DFT results

* perovskite LaErO3: r²SCAN incompressibility 154 GPa
* CuP4N7 in Pmn21: r²SCAN incompressibility 137 GPa
* Dy2AuAl6Si4 in R-3m, no. 166: r²SCAN incompressibility 91 GPa
* Y2Pt3ZnGe4 in P-4m2, no. 115: r²SCAN incompressibility 132 GPa
* Fe6NiPt5 in Immm, no. 71: r²SCAN incompressibility 212 GPa
* Gd3TaO7 in Cmcm, no. 63: r²SCAN incompressibility 147 GPa
* Y3Ir2Cu2Si4 in Immm, no. 71: r²SCAN incompressibility 138 GPa
* CaLu2S4 in Pnma: r²SCAN incompressibility 71 GPa
* Ga2SbP in I-42d: r²SCAN incompressibility 68 GPa
* BaCaMgBi2 in Cmc21: r²SCAN+rVV10 incompressibility 34 GPa
* Y2Ni4As3P in P-4m2, no. 115: r²SCAN incompressibility 138 GPa
* Sc4PdGa12 in Im-3m, no. 229: r²SCAN incompressibility 94 GPa
* PrNi2Ge2 in I4/mmm: r²SCAN incompressibility 120 GPa
* Ti6PdSn in Pm-3, no. 200: r²SCAN incompressibility 131 GPa
* Y3RuIn3Sn2 in P-62m: r²SCAN incompressibility 75 GPa
* CsYTe2 in R-3m, no. 166: r²SCAN+rVV10 incompressibility 31 GPa
* TlBi2 in P6/mmm, no. 191: r²SCAN+rVV10 incompressibility 48 GPa
* magnesium sulfide (MgS) in R3m, no. 160: r²SCAN incompressibility 60 GPa [experimental value: MgS (Fm-3m): bulk modulus 78.9 GPa]
* BaNi3Si2 in P6_3/mmc, no. 194: r²SCAN incompressibility 98 GPa
* Fe2Ge in P-3m1: r²SCAN incompressibility 142 GPa
* α-europium(II) metaborate: r²SCAN incompressibility 77 GPa
* EuPSe3 in P2_1/c, no. 14: r²SCAN+rVV10 incompressibility 36 GPa
* Sc2Hf2Ir3 in R-3m, no. 166: r²SCAN incompressibility 160 GPa
* LaY2In3Te6 in C2/m: r²SCAN+rVV10 incompressibility 33 GPa